Within r2SCAN + Boltzmann transport, fcc Cu(110) roughened by a half-monolayer strip of its own atoms between two straight steps (step spacing ≈ 14.3 Å, surface cell area 72 Å²) (remark: this method missed its lab check) is found to have a diffuseness 1 - p of electron scattering (share of drift momentum lost, 0 if specular) of 0.231, an added resistivity times thickness per surface of a thick film (averaged over current directions) of 3.03 μΩ cm nm, an added resistivity times thickness per surface of a thick film (current along [1-10], parallel to the steps) of 0.82 μΩ cm nm and an added resistivity times thickness per surface of a thick film (current along [001], across the steps) of 5.23 μΩ cm nm.